We ran transition-state theory on HSE06-D3(BJ)//r2SCAN+rVV10 on HfCl4 adsorbed on a full inhibitor layer of benzoic acid (bound by PhCOOH + OH* → C7H5O2* + H2O; 5.0 per nm²), less one molecule per cell, on amorphous HfO2 with 6.7 OH per nm² (1.19 nm² cell, gas at 10 Pa) (remark: not checked against measurements; one patch of a glass that a learned potential made; with estimated vibrations) and found that its log10 of the equilibrium site occupancy (fraction of sites) by the intact molecule at 250 °C, neglecting reactions is -7.1.